First-principles data

Q: What does r²SCAN give for a neutral lanthanum monovacancy (site 1 of 2) in La3YSb4 (Cmmm) (32-site supercell, all Δμ = 0 relative to the elemental phases)?
A: The ΔEf is 6.05 eV.

Task: estimate the WC result for gamma-TiAl (P4/mmm).
Answer: mean density of states in a window of roughly ±0.4 eV centred on EF 0.898 states/eV per atom

Task: estimate the HSE06 result for a (0001)-oriented surface of Au2Ga2Sn (P6_3/mmc) (thickness t = 19.1 Å).
Answer: calculated band gap 0.00 eV

Task: estimate the DD-r2SCANH result for W substituting for Ta in KLa2TaO6 (R3) (1 in 4).
Answer: calculated widest DOS gap near the Fermi level EF 2.998 eV, calculated energy gap between occupied and unoccupied states 2.557 eV, total spin magnetic moment of the cell 1 Bohr magnetons and maximum local spin moment 0.679 Bohr magnetons

Task: estimate the PBEsol result for platinum incorporated on the nickel sublattice in Co4NiSi5 (P4/m) (sublattice concentration 1/4).
Answer: mean density of states in a window of roughly ±0.4 eV centred on EF 0.583 states/eV per atom, spin polarization P close to the Fermi level -4.47 %, total spin magnetic moment of the cell 3.134 Bohr magnetons and maximum local spin moment 0.253 Bohr magnetons

Q: What does r²SCAN give for a neutral iodine-on-magnesium antisite defect in Li2MgI4 (Cmmm) (42-site supercell, all Δμ = 0 relative to the elemental phases)?
A: The ΔEf is 5.44 eV.

Q: What does PBEsol give for a (100)-oriented surface of CrRh3 (I4/mmm) (thickness t = 7.5 Å)?
A: The total magnetic moment per atom is 0.36 Bohr magnetons per atom.

Q: What does HSE06 give for Hf4Zr3C7 (R-3m)?
A: The mean density of states in a window of roughly ±0.4 eV centred on EF is 0.106 states/eV per atom.

Q: What does r²SCAN give for a (101) film of TaAl6 (about 8 Å thick ({771} on the underlying cubic axes), with Cu for the outermost Al)?
A: The mean density of states in a window of roughly ±0.2 eV centred on EF is 0.526 states/eV per atom.

Task: estimate the SevenNet-0 (machine-learned potential) result for RuIr3Co (C2/m).
Answer: average volume per atom 13.7 Å3/atom

Task: estimate the HISS result for a neutral Fe vacancy in Ca2FeIrO6 (C2/m) (40-atom cell) (remark: not the ground state).
Answer: total spin magnetic moment of the cell 26 Bohr magnetons and maximum local spin moment 4.210 Bohr magnetons

Task: estimate the MS1 result for indium incorporated on the germanium sublattice in a sheet of SnGeTe3 (sublattice concentration 1/6) (remark: doubtful: it includes the strain energy of another functional's geometry).
Answer: substitutional energy 0.05 eV

Q: What does HSE06 give for a (010)-oriented surface of IrPdSi2 (P2_1/m) (thickness t = 3.5 Å) (remark: doubtful: it includes the strain energy of another functional's geometry)?
A: The E_surf is 1.81 J/m^2.

Task: estimate the HSE06 result for a (101)-oriented surface of HfTi2Si2 (P4/mbm) (thickness t = 6.0 Å).
Answer: workfunction 3.57 eV

Task: estimate the r²SCAN result for a neutral nickel monovacancy in TaRh2Ni (P4/mmm) (32-atom supercell).
Answer: average displacement of first-nearest-neighbor atoms away from the defect site -0.016 Å and maximum displacement of a host atom from its unrelaxed position 0.044 Å

Q: What does r²SCAN give for Au4Ag (C2/m)?
A: The heat of formation is -0.05 eV/atom.

Q: What does PBEsol give for a (001) surface slab of RbNaCdO2 (slab thickness of about 7 Å, indexed in the ordered cell, Rb atoms nearest the surface replaced with Tl)?
A: The electron affinity χ is 2.52 eV.

Q: What does TPSS give for Ru3OsTe4Se4 (C2/m) (remark: doubtful: it includes the strain energy of another functional's geometry)?
A: The heat of formation is -0.20 eV/atom.

Q: What does r2SCAN+D3(BJ)-ATM+SOC give for a (010)-oriented surface of CuGe2As3 (Cc) (thickness t = 17.8 Å) (remark: doubtful: it includes the strain energy of another functional's geometry)?
A: The E_surf is 0.86 J/m^2.

Task: estimate the r²SCAN result for a neutral indium monovacancy (site 5 of 7) in In7N2PAs4 (Imm2) (28-atom supercell) (remark: doubtful: a label or description may not fit the structure that was computed).
Answer: average displacement of first-nearest-neighbor atoms away from the defect site 0.085 Å

Task: estimate the LDA result for antimony incorporated on the tin sublattice (site 4 of 4) in Sn4S6SeTe (P3m1) (sublattice concentration 1/16).
Answer: mean density of states in a window of roughly ±0.4 eV centred on EF 0.176 states/eV per atom

Task: estimate the r²SCAN result for a neutral indium monovacancy in AgInS2 (silver indium disulfide) (R3m) (28-atom supercell).
Answer: average displacement of first-nearest-neighbor atoms away from the defect site -0.078 Å and maximum displacement of a host atom from its unrelaxed position 0.799 Å

Task: estimate the OFR2 result for TaNb2W3 (P4/mmm).
Answer: mean density of states in a window of roughly ±0.2 eV centred on EF 0.716 states/eV per atom

Q: What does OFR2 give for a neutral titanium monovacancy (site 3 of 3) in Ti4Ni2P3 (Amm2) (36-site supercell, all Δμ = 0 relative to the elemental phases) (remark: doubtful: it includes the strain energy of another functional's geometry)?
A: The ΔEf is 2.65 eV.

Task: estimate the HSE06 result for Sn2Si6C5Ge3 (Pm).
Answer: mean density of states in a window of roughly ±0.4 eV centred on EF 0.125 states/eV per atom

Task: estimate the MACE-MPA-0 (machine-learned potential) result for tin incorporated on the indium sublattice (site 4 of 6) in Au5Ag2In6Sb2 (P1) (sublattice concentration 1/12).
Answer: substitutional energy 0.07 eV

Q: What does LDA give for a (110)-oriented surface of MgY2Sc (P4/mmm) (thickness t = 5.0 Å)?
A: The mean density of states in a window of roughly ±0.2 eV centred on EF is 2.104 states/eV per atom.

Task: estimate the r²SCAN result for lanthanum incorporated on the calcium sublattice in CaRuO4 (I4_1/amd) (sublattice concentration 1/6) (remark: doubtful).
Answer: total spin magnetic moment of the cell 0.054 Bohr magnetons and maximum local spin moment 0.887 Bohr magnetons

Q: What does r²SCAN give for a (100)-oriented surface of SrO3 (Aea2) (thickness t = 8.8 Å)?
A: The electron affinity χ is 1.45 eV.

Q: What does HSE06 give for a (110)-oriented surface of Pd8SbSe2 (C2/m) (thickness t = 7.7 Å)?
A: The workfunction is 4.78 eV.

Task: estimate the r2SCAN+rVV10+SOC result for scandium incorporated on the tantalum sublattice (site 1 of 3) in Ta3Nb5C4 (P3m1) (sublattice concentration 1/12).
Answer: mean density of states in a window of roughly ±0.4 eV centred on EF 0.374 states/eV per atom

Q: What does HSE06 give for beryllium incorporated on the silicon sublattice (site 2 of 2) in SiO2 (silicon(IV) oxide) (P2_12_12_1) (6.25% Be-doped)?
A: The calculated widest DOS gap near the Fermi level EF is 4.996 eV, the calculated energy gap between occupied and unoccupied states is 1.561 eV, the total spin magnetic moment of the cell is 2 Bohr magnetons and the maximum local spin moment is 0.404 Bohr magnetons.
Experiment gives undoped SiO2 (phase not stated) a band gap of 9.0 eV (indirect).